First-principles data

crystal, system, theory, remark, result
MoOF4(ads) → MoF4(ads) + O(ads) on Mo(110) at a B precoverage of 23.2 nm⁻², 1.12 nm² cell, rev-vdW-DF2, this method missed its lab check on clean surfaces' barriers; DFT didn't follow the whole path, transition-state energy relative to the gas-phase reactant -0.24 eV; ΔETS relative to the clean surface (gas-phase reference for both) 3.24 eV
reaction Ru(chd)(CO)3* → Ru(cyclo[CH2CHCHCHCHCH])(CO)3* + H* on Ru(10-15) precovered with 11.8 H per nm², "1.69 nm² cell, chd: 1,3-cyclohexadiene", r²SCAN+rVV10//rev-vdW-DF2, the same calculation in rev-vdW-DF2 missed its lab check on clean surfaces' barriers, transition-state energy relative to the gas-phase reactant -2.22 eV
"H abstraction from adsorbed Rh(acac)3, giving Rh(CH3C(O)CHC(CH2)O)(acac)2* and H*, on rhodium(211) bearing an H precoverage of 10.1 nm⁻²", "1.78 nm² cell, acac: acetylacetonate", r²SCAN+rVV10//rev-vdW-DF2, the same calculation in rev-vdW-DF2 missed its lab check on clean surfaces' barriers; any barrier to entering the layer is left out; the slab's lower magnetic state isn't used, transition-state energy relative to the gas-phase reactant -2.25 eV
CF3CHO(ads) → CF3CO(ads) + H(ads) on Ir(111) at a N precoverage of 3.9 nm⁻², 1.03 nm² cell, optB88-vdW//rev-vdW-DF2, the same calculation in rev-vdW-DF2 missed its lab check on clean surfaces' barriers; any barrier to entering the layer is left out, transition-state energy relative to the gas-phase reactant -0.58 eV